DFT results

formula	symmetry	case	theory	remark	result
wurtzite GaN	P63mc	F on N's site next to Sc on Ga's site, net spin 1 μB at charge +1 and 0 μB at charge 0	DFT (r2SCAN)	one charge is never the lowest (negative U); it has rearranged away from the named sites; this method missed its lab check	charge-state transition level (+1/0) referenced to the VBM 1.86 eV; charge-state transition level (+1/0) under the CBM 0.51 eV
gas-phase proton-transfer reaction SiH(CH3)3 + HBr → SiHBr(CH3)2 + CH4	-	-	ωB97X-D3(BJ)	-	ΔrS(298 K, 1 bar) 3.2 J/(mol K); change in zero-point energy on reaction 8.8 kJ/mol
gas-phase SiH4 addition to Mo((CH3)3CN)2(N(CH3)2)2 forming Mo((CH3)3CNH)((CH3)3CN)(N(CH3)2)2(SiH3)	-	-	transition-state theory with Eckart tunneling on ωB97M-V//ωB97X-D3(BJ)	not checked against measurements; may be far slower at low pressure	base-10 logarithm of the limiting high-pressure rate constant k∞ in cm³ molecule⁻¹ s⁻¹ at 100 °C -38.9; base-10 logarithm of the limiting high-pressure rate constant k∞ in cm³ molecule⁻¹ s⁻¹ at 200 °C -33.5; base-10 logarithm of the limiting high-pressure rate constant k∞ in cm³ molecule⁻¹ s⁻¹ at 300 °C -30.0; base-10 logarithm of the limiting high-pressure rate constant k∞ in cm³ molecule⁻¹ s⁻¹ at 400 °C -27.5
layer of atomic O on the Si-terminated C49-TiSi2(021) surface	-	axes a < c < b, 9.8 O atoms/nm²	BEEF-vdW on rescaled rev-vdW-DF2 geometries	the same calculation in rev-vdW-DF2 missed its lab check on pure metals; the real surface would probably be partly covered by its own adatoms; the layer reconstructs the surface, and other reconstructions may be lower	average O adsorption energy referenced to gaseous H2O less H2, negative if exothermic -1.20 eV